First-principles data

When the Ti-Co-Ga compound TiCo$_4$Ga$_3$ (space group I4/mmm) is calculated with r2SCAN meta-GGA, the states at the Fermi level per eV per atom of its element (Ti 3d) is 0.34, the states at the Fermi level per eV per atom of its element (Co 3d) is 0.33, the states at the Fermi level per eV per atom of its element (Ga 4s) is 0.017 and the states at the Fermi level per eV per atom of its element (Ga 4p) is 0.12.

When the V-W-Pd compound V$_2$WPd (space group Cmmm) is calculated with r2SCAN meta-GGA, the states at the Fermi level per eV per atom of its element (V 3d) is 1.06, the states at the Fermi level per eV per atom of its element (W 5d) is 0.34 and the states at the Fermi level per eV per atom of its element (Pd 4d) is 0.38.

When Ag$_3$F$_4$ (silver fluoride) (space group P6$_3$/m) is calculated with r2SCAN meta-GGA, the states at the Fermi level per eV per atom of its element (Ag 4d) is 0.49 and the states at the Fermi level per eV per atom of its element (F 2p) is 0.17.

We ran r2SCAN meta-GGA on Sn$_3$Rh$_2$NiSc$_2$La (space group Amm2) and found that its states at the Fermi level per eV per atom of its element (La 5d) is 0.41, its states at the Fermi level per eV per atom of its element (La 4f) is 0.068, its states at the Fermi level per eV per atom of its element (Sc 3d) is 0.46, its states at the Fermi level per eV per atom of its element (Ni 3d) is 0.31, its states at the Fermi level per eV per atom of its element (Rh 4d) is 0.40 and its states at the Fermi level per eV per atom of its element (Sn 5s) is 0.022.

We ran r2SCAN+rVV10 on K$_3$Ce$_3$HgSe$_8$ (potassium cerium mercury selenide) (space group C2/m) and found that its states at the Fermi level per eV per atom of its element (Ce 5d) is 0.003, its states at the Fermi level per eV per atom of its element (Ce 4f) is 3.69, its states at the Fermi level per eV per atom of its element (Hg 5d) is 0.001 and its states at the Fermi level per eV per atom of its element (Se 4p) is 0.005.

We ran r2SCAN meta-GGA on ScAu4Zn6 (space group P-6m2) and found that its states at the Fermi level per eV per atom of its element (Sc 3d) is 1.12, its states at the Fermi level per eV per atom of its element (Au 5d) is 0.066 and its states at the Fermi level per eV per atom of its element (Zn 3d) is 0.006.

When the La-Ni-Cu compound La$_2$NiCu$_5$ (space group Cmcm) is calculated with r2SCAN meta-GGA, the states at the Fermi level per eV per atom of its element (La 5d) is 0.85, the states at the Fermi level per eV per atom of its element (La 4f) is 0.095, the states at the Fermi level per eV per atom of its element (Ni 3d) is 0.42 and the states at the Fermi level per eV per atom of its element (Cu 3d) is 0.080.

When Ti$_6$CN$_3$ (space group P2$_1$/m) is calculated with r2SCAN meta-GGA, the states at the Fermi level per eV per atom of its element (Ti 3d) is 0.59, the states at the Fermi level per eV per atom of its element (C 2p) is 0.073 and the states at the Fermi level per eV per atom of its element (N 2p) is 0.064.

We ran r2SCAN meta-GGA on the Zr-Cr-Ru compound Zr$_6$CrRu$_5$ (space group Immm) and found that its states at the Fermi level per eV per atom of its element (Zr 4d) is 0.38, its states at the Fermi level per eV per atom of its element (Cr 3d) is 1.43 and its states at the Fermi level per eV per atom of its element (Ru 4d) is 0.23.

When Y$_4$CON$_2$ (space group I4/mmm) is calculated with r2SCAN meta-GGA, the states at the Fermi level per eV per atom of its element (Y 4d) is 0.030, the states at the Fermi level per eV per atom of its element (C 2p) is 0.051, the states at the Fermi level per eV per atom of its element (O 2p) is 0.002 and the states at the Fermi level per eV per atom of its element (N 2p) is 0.004.

When the Ti-V-Mo compound TiVMo$_{14}$ (space group Cmmm) is calculated with r2SCAN meta-GGA, the states at the Fermi level per eV per atom of its element (Ti 3d) is 0.38, the states at the Fermi level per eV per atom of its element (V 3d) is 0.56 and the states at the Fermi level per eV per atom of its element (Mo 4d) is 0.43.

When CuTi2S4 (space group R-3m) is calculated with r2SCAN meta-GGA, the states at the Fermi level per eV per atom of its element (Cu 3d) is 0.067, the states at the Fermi level per eV per atom of its element (Ti 3d) is 1.20 and the states at the Fermi level per eV per atom of its element (S 3p) is 0.068.

We ran r2SCAN meta-GGA on Fe$_3$AlGe (iron aluminum germanide) (space group R-3m) and found that its states at the Fermi level per eV per atom of its element (Fe 3d) is 0.35, its states at the Fermi level per eV per atom of its element (Al 3p) is 0.17, its states at the Fermi level per eV per atom of its element (Ge 4s) is 0.021 and its states at the Fermi level per eV per atom of its element (Ge 4p) is 0.14.

When AlInRh$_2$Fe$_2$Ti$_2$ (space group P-4m2) is calculated with r2SCAN meta-GGA, the states at the Fermi level per eV per atom of its element (Ti 3d) is 0.33, the states at the Fermi level per eV per atom of its element (Fe 3d) is 0.50, the states at the Fermi level per eV per atom of its element (Rh 4d) is 0.25, the states at the Fermi level per eV per atom of its element (In 5s) is 0.012, the states at the Fermi level per eV per atom of its element (In 5p) is 0.15 and the states at the Fermi level per eV per atom of its element (Al 3p) is 0.20.

We ran r2SCAN+rVV10 on Ba$_6$AsTe$_2$Br$_3$ (space group C2/m) and found that its states at the Fermi level per eV per atom of its element (Ba 5d) is 0.64, its states at the Fermi level per eV per atom of its element (As 4s) is 0.002, its states at the Fermi level per eV per atom of its element (As 4p) is 0.047, its states at the Fermi level per eV per atom of its element (Te 5s) is 0.002, its states at the Fermi level per eV per atom of its element (Te 5p) is 0.032 and its states at the Fermi level per eV per atom of its element (Br 4p) is 0.027.

When the La-Co-Ru compound LaCo$_2$Ru (space group R3m) is calculated with r2SCAN meta-GGA, the states at the Fermi level per eV per atom of its element (La 5d) is 0.21, the states at the Fermi level per eV per atom of its element (La 4f) is 0.033, the states at the Fermi level per eV per atom of its element (Co 3d) is 0.57 and the states at the Fermi level per eV per atom of its element (Ru 4d) is 0.63.